Simulation summary

## antiperovskite Ca3AuN
DFT (r2SCAN) results
remark: has imaginary modes
wavenumber of the most imaginary phonon mode: -35 cm^-1
ω_max: 417 cm^-1

## Na2CoP2O7 (P42/mnm, no. 136)
r2SCAN+U results
remark: has imaginary modes
wavenumber of the most imaginary phonon mode: -105 cm^-1
ω_max: 1232 cm^-1

## D0c Pt3Al
DFT (r2SCAN) results
remark: has imaginary modes
wavenumber of the most imaginary phonon mode: -38 cm^-1
ω_max: 342 cm^-1

## ZnInTiF6 (C2/c, no. 15)
r2SCAN+U results
remark: has imaginary modes
wavenumber of the most imaginary phonon mode: -95 cm^-1
ω_max: 551 cm^-1
zone-center wavenumber νLO of the highest longitudinal mode: 546 cm^-1

## K2CuSb (Cmcm, no. 63)
r2SCAN+rVV10 results
remark: has imaginary modes
wavenumber of the most imaginary phonon mode: -19 cm^-1
ω_max: 253 cm^-1
zone-center wavenumber νLO of the highest longitudinal mode: 253 cm^-1

## LiGaSi2O6 (C2/c, no. 15)
DFT (r2SCAN) results
remark: has imaginary modes
wavenumber of the most imaginary phonon mode: -50 cm^-1
ω_max: 1195 cm^-1
zone-center wavenumber νLO of the highest longitudinal mode: 1195 cm^-1

## ordered AgTe0.5S1.5 (Cmc21, no. 36)
r2SCAN+rVV10 results
remark: has imaginary modes
wavenumber of the most imaginary phonon mode: -29 cm^-1
ω_max: 354 cm^-1
zone-center wavenumber νLO of the highest longitudinal mode: 353 cm^-1

## TlCu2O2(SeO4)2 (C2/m, no. 12)
DFT (r2SCAN) results
remark: has imaginary modes
wavenumber of the most imaginary phonon mode: -239 cm^-1